DFT results

compound	symmetry	theory	perceptual lightness L*	CIELAB a*	yellowness (b*)	C*ab
Mn2Ni3As	R-3m	r2SCAN	79	2	9	9
Y3Ni4Ge4	Immm	r2SCAN	73	3	-2	3
Ti3CoNi2	P4/mmm	r2SCAN	72	-1	-8	8
YbNi4P2	P42/mnm	r2SCAN	77	0.00	6	6
Hf5TiIn2	I4/mmm	r2SCAN	79	-2	6	6
ScTaB4	Immm	r2SCAN	78	1	4	4
Sr2Ag4In3	Cmce	r2SCAN	87	0.00	5	5
MgAu8	I4/mmm	r2SCAN	85	10	24	26